CeFeO$_3$ orthoferrite
functional: r2SCAN+U
average Bader charge of Ce: 2.14 e
average Bader charge of Fe: 1.89 e
average Bader charge of O: -1.34 e

Cs$_3$Pb$_2$PaS$_6$ [C2/m]
functional: r2SCAN+rVV10
average Bader charge of Cs: 0.79 e
average Bader charge of Pb: 1.07 e
average Bader charge of Pa: 2.34 e
average Bader charge of S: -1.14 e